Simulation summary

With DFT-PBE, we obtain for Rb3Cl2Br (P-6m2, no. 187) (remark: doubtful) a hole conductivity effective mass (directional harmonic mean) of 2.721 m_0.
With DFT-PBE, we obtain for SnGe3O8 (Pmmm) (-3% biaxial strain in the (001) plane) a hole conductivity effective mass (directional harmonic mean) of 1.437 m_0, a strain energy per atom of 37.98 meV per atom and an average in-plane stress (tensile positive) of -20.46 GPa.
Calculations on FeGa3 (P4_2/mnm, no. 136) (+1.5% (001) biaxial strain) with DFT-PBE yield a hole conductivity effective mass (directional harmonic mean) of 1.200 m_0, a strain energy per atom of 3.622 meV per atom and an average in-plane stress (tensile positive) of 2.544 GPa.
With DFT-PBEsol, we obtain for CdZn3S4 (P3m1, no. 156) a hole conductivity effective mass (directional harmonic mean) of 0.468 m_0.
Calculations on SiGe (R-3m, no. 166) (uniaxial [0001] strain of +1%) with revPBE yield a hole conductivity effective mass (directional harmonic mean) of 0.154 m_0.
Calculations on Ti2SnSiO8 (Pmmm, no. 47) (pressure: 8 GPa) with vdW-DF-C09 yield a hole conductivity effective mass (directional harmonic mean) of 1.783 m_0.
Calculations on Mg3SSeTe (P3m1) (-1% uniaxial strain along [11-20]) with r²SCAN+rVV10 yield a hole conductivity effective mass (directional harmonic mean) of 0.499 m_0.
With DFT (r2SCAN), we obtain for HgZnGa4S8 (C2, no. 5) a hole conductivity effective mass (directional harmonic mean) of 0.510 m_0.
Calculations on Ga5Al3P4As4 (R3m, no. 160) (-1% (10-10) biaxial strain) with DFT-PBEsol yield a hole conductivity effective mass (directional harmonic mean) of 0.215 m_0, a strain energy per atom of 2.299 meV per atom and an average in-plane stress (tensile positive) of -1.643 GPa.
Calculations on a 2D slab of WMoSe4 (isotropic in-plane strain of +1%) with DFT-PBE yield a hole conductivity effective mass (directional harmonic mean) of 0.502 m_0.
Calculations on Ga2PAs (Pm, no. 6) (+2.4% (010) biaxial strain) with DFT-PBE (remark: doubtful: the gap is so narrow that the bands may be inverted) yield a hole conductivity effective mass (directional harmonic mean) of 0.061 m_0.
With DFT (LDA), we obtain for Pb2SnTiO6 (P4mm) a hole conductivity effective mass (directional harmonic mean) of 0.631 m_0.